Simulation summary

According to revM11, Mg2CdO3 (space group P-3m1) (+1.6% biaxial strain in the (10-10) plane, other dimensions held) has a calculated bandgap of 9.2 eV.